Calculated properties

* Zr4TiC5 (C2/m), neutral Zr vacancy (site 1 of 2), 30-atom cell, from the pure elements: vdW-DF-C09 (remark: doubtful: it includes the strain energy of another functional's geometry) ΔE_f 9.60 eV
* lithium gold gallium arsenide Li4Au2GaAs (R3m), neutral vacancy on the gallium sublattice, supercell size: 32 atoms, reference: pure elements: DFT (PBEsol) ΔE_f 1.54 eV
* Sn3GeSi2N8 (Imm2), neutral vacancy on the tin sublattice (6-fold site), supercell size: 28 atoms, reference: pure elements: PET-OMat-S (machine-learned potential) ΔE_f 6.26 eV
* titanium nitride (TiN) (I4/mmm), neutral nitrogen interstitial, N-rich chemical potentials, 32 atoms per supercell, biaxial ε_∥ = -4.5% in (001): DFT (PBEsol) (remark: doubtful: it includes the strain energy of another functional's geometry) ΔE_f 5.81 eV
* calcium tungstate (CaWO4) (I41/a), neutral interstitial hydrogen, supercell size: 24 atoms, reference: pure elements: DFT (PBE) ΔE_f 1.97 eV
* CdZnTe2 (R3m), neutral Te interstitial, 28-atom cell, from the pure elements: r2SCAN+D3(BJ) (remark: doubtful: it includes the strain energy of another functional's geometry) ΔE_f 1.55 eV
* Si2GeSn (P-4m2), neutral vacancy on the tin sublattice, supercell size: 32 atoms, reference: pure elements: AM05 (remark: doubtful: it includes the strain energy of another functional's geometry) ΔE_f 3.17 eV
* tungsten trioxide (WO3) (P-421m), neutral oxygen interstitial, 32-atom supercell, O-rich conditions: DFT (PBE) (remark: doubtful: it includes the strain energy of another functional's geometry) ΔE_f 3.39 eV
* Zr2Sn2S7Se (Cm), neutral Zr vacancy (next to 5 S and 1 Se), 24-atom cell, from the pure elements: SevenNet-l3i5 (machine-learned potential) ΔE_f 5.88 eV
* MgZn4S4Se (Cm), neutral S vacancy (site 4 of 4), 30-atom cell, from the pure elements: DFT (PBEsol) ΔE_f 3.78 eV
* WTaS2Se2 (P-6m2), neutral W-on-Ta antisite, 24-atom cell, from the pure elements: MACE-MPA-0 (machine-learned potential) (remark: doubtful: it includes the strain energy of another functional's geometry) ΔE_f 0.46 eV
* Al5GaNP2As3 (Cm), neutral gallium interstitial, supercell size: 36 atoms, reference: pure elements: PET-OMat-S (machine-learned potential) ΔE_f 1.22 eV
* TaMoSe2Te2 (P3m1), neutral Te-on-Se antisite (next to 3 Mo), 24-atom cell, from the pure elements: rev-vdW-DF2 ΔE_f 0.46 eV
* Zn4GeSiO8 (I-4), neutral vacancy on the oxygen sublattice (next to 1 Si), supercell size: 42 atoms, reference: pure elements: DFT (PBE) ΔE_f 4.88 eV
* Ga3Al3AsSb5 (P1), neutral Al vacancy (site 3 of 3), 24-atom cell, from the pure elements: DFT (PBEsol) (remark: doubtful: it includes the strain energy of another functional's geometry) ΔE_f 1.52 eV
* spinel MgIn2O4 (Fd-3m), neutral In vacancy, 28-atom cell, from the pure elements: DFT (r2SCAN) ΔE_f 8.93 eV
* magnesium zinc oxide MgZn2O3 (Cm), neutral magnesium on the zinc site (site 3 of 4), supercell size: 36 atoms, reference: pure elements: revPBE (remark: doubtful: it includes the strain energy of another functional's geometry) ΔE_f -2.39 eV
* Al4P3As (R3m), neutral vacancy on the phosphorus sublattice (site 2 of 6), supercell size: 48 atoms, reference: pure elements: PET-OMat-S (machine-learned potential) ΔE_f 3.94 eV
* indium gallium aluminum nitride InGa4AlN6 (Cm), neutral nitrogen interstitial, supercell size: 36 atoms, reference: pure elements: DFT (PBEsol) ΔE_f 3.72 eV
* Pb3SiC2, neutral lead on the silicon site in a sheet, supercell size: 24 atoms, reference: pure elements: DFT (PBE) (remark: doubtful: it includes the strain energy of another functional's geometry) ΔE_f 1.27 eV
* orthorhombic magnesium silicon nitride, neutral vacancy on the nitrogen sublattice (site 1 of 2), supercell size: 32 atoms, reference: pure elements: PET-OMat-S+D3(BJ) (machine-learned potential) ΔE_f 4.82 eV
* intermetallic RuGa3 (P42/mnm), neutral vacancy on the ruthenium sublattice, 32-atom supercell, Ru-rich conditions: DFT (LDA) ΔE_f 3.15 eV
* zirconium tin sulfide ZrSnS4 (Pc), neutral sulfur on the tin site, supercell size: 24 atoms, reference: pure elements: DFT (r2SCAN) ΔE_f 2.54 eV
* FeB-type titanium monoboride, neutral vacancy on the boron sublattice, 32-atom supercell, B-rich conditions: PET-OMAD-S (machine-learned potential) ΔE_f 3.18 eV